DFT results

tetragonal TiPt7 (100) (space group I4/mmm), t_film = 9.7 Å
functional: DFT (PBEsol)
surface energy: 2.39 J/m2